compound & case & functional & remark & result \\
\hline
F-doped Σ7 (321)[-111] symmetric tilt grain boundary of fcc Rh & taking the place of rhodium atoms, 3.7 solute atoms per square nanometre & LAK + Landauer transport & the same calculation in r2SCAN missed its lab check on pure metals' clean boundaries; the solute changed the boundary's structure; may not be converged & RA_doped − RA_clean 0.104 fΩ m²; areal resistance 0.598 fΩ m²; average probability of electron reflection 58.2 %; conductance per area from the Landauer formula 0.9724 ×10¹⁵ S/m² \\
N at the (221)[1-10] Σ9 STGB of fcc Ir & interstitial solute, N/A = 1.13 nm⁻² & PBEsol + Landauer transport & the same calculation in r2SCAN missed its lab check on pure metals' clean boundaries; may not be converged & RA_doped − RA_clean 0.036 fΩ m²; areal resistance 0.646 fΩ m²; average probability of electron reflection 56.1 %; conductance per area from the Landauer formula 0.8681 ×10¹⁵ S/m² \\
asymmetric Σ27 35.4° (1 -4 1)/(-11 -4 5) GB in CsCl-type NiAl with Ni on Al sites & 7.66 antisite defects per nm², lowest-energy structure found & PBEsol + Landauer transport & the same calculation in r2SCAN missed its lab check on pure metals' clean boundaries; includes any change in the boundary's own structure; may depend on the cell's size & RA_doped − RA_clean 0.239 fΩ m² \\
F at a symmetric tilt GB (Σ11, GB plane (332), rotation axis [1-10]) in Mo (bcc) & interstitial solute, N/A = 1.07 nm⁻² & LAK + Landauer transport & the same calculation in r2SCAN missed its lab check on pure metals' clean boundaries; may not be converged & RA_doped − RA_clean 0.024 fΩ m²; areal resistance 0.981 fΩ m²; average probability of electron reflection 53.2 %; conductance per area from the Landauer formula 0.5420 ×10¹⁵ S/m² \\
interstitial H at the Σ9 (221)[1-10] symmetric tilt grain boundary in fluorite CoSi2 & solute coverage of 2.36 nm⁻² & PBEsol + Landauer transport & the same calculation in r2SCAN missed its lab check on pure metals' clean boundaries; may not be converged & RA_doped − RA_clean 0.13 fΩ m²; areal resistance 2.03 fΩ m²; average probability of electron reflection 62.4 %; conductance per area from the Landauer formula 0.3079 ×10¹⁵ S/m² \\
Ru in fcc Cu (at the Σ3 (112)[1-10] STGB) & taking the place of copper atoms, 1.6 solute atoms per square nanometre & PBEsol + Landauer transport & the same calculation in r2SCAN missed its lab check on pure metals' clean boundaries; may not be converged & RA_doped − RA_clean 0.211 fΩ m²; areal resistance 0.315 fΩ m²; average probability of electron reflection 26.2 %; conductance per area from the Landauer formula 0.8321 ×10¹⁵ S/m² \\
S-substituted Σ5 (210)[001] STGB (Al site) of CsCl-type RuAl & solute coverage of 2.51 nm⁻² & r²SCAN + Landauer transport & this method missed its lab check on pure metals' clean boundaries; may not be converged & RA_doped − RA_clean 0.71 fΩ m²; areal resistance 2.52 fΩ m²; average probability of electron reflection 77.1 %; conductance per area from the Landauer formula 0.3063 ×10¹⁵ S/m² \\
Ti at the symmetric (10-11)[1-210] tilt GB in Ru (hcp) & taking the place of ruthenium atoms, 2.53 solute atoms per square nanometre & r²SCAN + Landauer transport & this method missed its lab check on pure metals' clean boundaries; may not be converged & RA_doped − RA_clean 0.15 fΩ m²; areal resistance 0.434 fΩ m²; average probability of electron reflection 41.4 %; conductance per area from the Landauer formula 0.9532 ×10¹⁵ S/m² \\
B at the Σ3 [1-10] symmetric tilt grain boundary with (111) boundary plane in bcc W & interstitial solute, N/A = 5.75 nm⁻² & PBEsol + Landauer transport & the same calculation in r2SCAN missed its lab check on pure metals' clean boundaries; may not be converged & RA_doped − RA_clean 0.26 fΩ m²; areal resistance 1.67 fΩ m²; average probability of electron reflection 60.8 %; conductance per area from the Landauer formula 0.3637 ×10¹⁵ S/m² \\
Ru_Ni substitutional defect at the (110) twin boundary of MnP-type NiSi & solute coverage of 2.94 nm⁻² & r²SCAN + Landauer transport & this method missed its lab check on pure metals' clean boundaries; may not be converged & RA_doped − RA_clean 0.59 fΩ m²; areal resistance 1.76 fΩ m²; average probability of electron reflection 51.6 %; conductance per area from the Landauer formula 0.2930 ×10¹⁵ S/m² \\
interstitial N at the L1_2 Al3Sc Σ5 (210)[001] symmetric tilt grain boundary & solute coverage of 2.68 nm⁻² & LAK + Landauer transport & the same calculation in r2SCAN missed its lab check on pure metals' clean boundaries; may not be converged & RA_doped − RA_clean 0.23 fΩ m²; areal resistance 1.79 fΩ m²; average probability of electron reflection 50.8 %; conductance per area from the Landauer formula 0.2831 ×10¹⁵ S/m² \\
tin incorporated on the molybdenum sublattice at the [1-10]-axis (112) symmetric tilt grain boundary of C11b-phase MoSi2 & solute coverage of 4.89 nm⁻² & LAK + Landauer transport & the same calculation in r2SCAN missed its lab check on pure metals' clean boundaries; the solute changed the boundary's structure; may not be converged; sensitive to the cell, as the crystal has few channels & RA_doped − RA_clean 8.8 fΩ m²; areal resistance 25.2 fΩ m²; average probability of electron reflection 74.5 %; conductance per area from the Landauer formula 0.02961 ×10¹⁵ S/m² \\